First-principles data

Formula, Symmetry, System, Functional, Remark, Result
LaFe2Si, R3m, "(11-20) facet, 3.9 Å thick film", mBEEF, doubtful: it includes the strain energy of another functional's geometry, surface energy γ 1.4 J m⁻²
Cu8Al3, C2/m, -, PBEsol, -, volume 12 Å^3/atom
LaYPd6, P4/mmm, -, HSE06, -, DOS within ~0.4 eV of EF 0.205 states/eV per atom
InAu3Sn, Pmmn, "(100) surface, 11.1 Å film", r2SCAN, -, surface energy γ 0.6 J m⁻²
TaNb4Ga3, I4/mcm, "(101) surface, 11.3 Å film", HSE06, -, theoretical VBM–CBM gap 0.0 eV
TaNbO5, C2, "neutral antisite tantalum on the niobium sublattice, 28 atoms per supercell", GW (G0W0 from r2SCAN), -, theoretical widest DOS gap near the Fermi level EF 4.285 eV; theoretical highest occupied to lowest unoccupied eigenvalue gap 4.285 eV
MnS2, R-3m, "2D form, 4 layers thick", r2SCAN+rVV10, -, electron affinity 5.5 eV
Mg4NbRh5, P4/mmm, "(101) facet, 12.2 Å thick film", LDA, -, DOS within ~0.2 eV of EF 0.635 states/eV per atom
GaAl2P2As, I-4m2, -, PBEsol, -, theoretical widest DOS gap near the Fermi level EF 1.400 eV; theoretical highest occupied to lowest unoccupied eigenvalue gap 1.400 eV
Sc3Co2Pd, P4/mmm, -, SevenNet-0 (machine-learned potential), -, volume 16 Å^3/atom
Co2NiAg, I4/mmm, -, EAM (force field), -, polycrystalline shear modulus in the Voigt-Reuss-Hill approximation 41.60 GPa; Hill Young's modulus EH 114.0 GPa; elastic tensor component C11 171.2 GPa; elastic tensor component C12 138.7 GPa; elastic tensor component C13 130.2 GPa; elastic tensor component C33 182.1 GPa
ordered Zr3Al0.5Ga0.5N, Amm2, -, PBEsol, -, DOS within ~0.4 eV of EF 0.609 states/eV per atom; alloy formation enthalpy from the Cmcm parent compounds Zr3AlN and Zr3GaN 0.360 meV atom⁻¹